Calculated properties

At the GGA-PBEsol level, monoclinic Sr2CuSb2O8 (No. 12) (at the lattice parameters of Sr2CuP2O8) shows a largest spin moment on one atom of 0.559 μB and a median energy of the optical transitions of 7.276 eV.
According to GW (G0W0@r2SCAN), Nb2MoO8 (Cmm2) (-2.4% uniaxial strain along [010]) has a theoretical band gap of 2.77 eV.
In experiments on TeSeO4 (Cc), the density is 4.927 g/cm³ (X-ray diffraction). At the rev-vdW-DF2 level, orthorhombic TeSeO4 (No. 25) shows a density of 4.799 g/cm³ and a mean distance to the nearest neighbour of 1.819 Å.
At the PBEsol+SOC level, trigonal CoNi4Al5 (No. 156) (under 8 GPa pressure) shows a net magnetic moment of 0.10 μB per atom.
According to DFT-LDA, trigonal W2TiS2Se2Te2 (No. 156) (remark: doubtful: it includes the strain energy of another functional's geometry) has a formation energy of -0.66 eV per atom.
At the AM05 level, trigonal Co3CuInSb (No. 156) shows a formation energy of 0.07 eV per atom.
At the TASK level, CsKSnF6 (P312) shows a mean electron effective mass of 1.19 electron masses.
At the HISS level, monoclinic CaZnAs (No. 12) shows a theoretical band gap of 0.98 eV.
According to rVV10, orthorhombic nickel diselenide (No. 61) has a theoretical band gap of 0.00 eV.
In the lab, MnFe2Si (Fm-3m) shows a saturation moment per atom of 0.44 μB (L21, spontaneous magnetisation at 4.2 or 5 K). According to r2SCAN meta-GGA, L21 MnFe2Si has a net magnetic moment of 1.59 μB per atom.
At the r2SCAN meta-GGA level, tetragonal RbKLu2P2O (No. 107) shows a formation energy of -1.70 eV per atom.
At the HSE06 hybrid DFT level, trigonal BeCd5S6 (No. 156) shows a formation energy of -0.73 eV per atom.
According to r2SCAN meta-GGA, CsErCdTe3 (Cmcm) (+0.75% uniaxial strain along [001]) has a net magnetic moment of 0.50 μB per atom.
At the DFT-LDA level, rhombohedral CeGa (No. 166) (remark: doubtful: it includes the strain energy of another functional's geometry) shows an energy relative to the Cmcm structure of 98.54 meV/atom.
According to rVV10, monoclinic C6H8N8O8 (No. 12) (under 3 GPa pressure) has a hole mass (harmonic mean over directions) of 1.090 m_e.
According to r2SCAN meta-GGA, Mn2CoSi3 (Cmmm) (remark: not the ground state) has a net magnetic moment of 0.79 μB per atom.